{"compound": "W2Se3Te", "space_group": "Pmn21", "system": "two-dimensional crystal, 2L", "method": "rev-vdW-DF2", "mean NN distance [Å]": 2.576, "vertical distance between the top and bottom atoms [Å]": 10.31, "average interlayer spacing [Å]": 6.734}
{"compound": "ZnY2S4", "space_group": "Fd-3m", "method": "PBEsol", "arithmetic mean of the Voigt and Reuss shear moduli [GPa]": 29.78, "Young's modulus E in the Hill approximation [GPa]": 78.63, "second-order elastic constant C11 [GPa]": 105.5, "second-order elastic constant C12 [GPa]": 56.51, "second-order elastic constant C44 [GPa]": 33.92, "polycrystalline Poisson's ratio ν (Hill average)": 0.320}
{"compound": "SnSiS2Se2", "system": "sheet", "method": "HSE06", "remark": "doubtful", "electron affinity (EA) [eV]": 5.4}
{"compound": "2H graphite (C)", "system": "two-dimensional crystal, 2L", "method": "LDA", "wavenumber of the lowest-lying optical phonon at the Brillouin zone centre (negative if imaginary) [cm⁻¹]": 33.33}
{"compound": "CoVSi(110) surface", "space_group": "F-43m", "system": "film thickness 5.7 Å", "method": "PET-OMat-S (machine-learned potential)", "surface energy [J/m2]": 2.5}
{"compound": "MoO3", "space_group": "P6/mmm", "measured": "MoO3 (orthorhombic, Pnma): density 4.692 g/cm³", "method": "r²SCAN", "D_calc [g/cm^3]": 4.017, "mean NN distance [Å]": 1.896, "cell parameter a [Å]": 7.375, "c-axis lattice parameter [Å]": 3.790, "average distance d_avg from Mo to the 6 nearest atoms [Å]": 1.897}
{"compound": "Ta2O5", "space_group": "Pmmn", "system": "nitrogen atom occupying an oxygen lattice site (site 2 of 3), N doping level: 10%", "measured": "undoped Ta2O5 (phase not stated): band gap 4.0 eV (approximate)", "method": "PBEsol", "theoretical max. energy gap near EF [eV]": 0.700, "theoretical E_gap (HOMO-LUMO) [eV]": 0.000}
{"compound": "Ge6SiC", "space_group": "P3m1", "method": "PBE", "theoretical Eg [eV]": 0.0}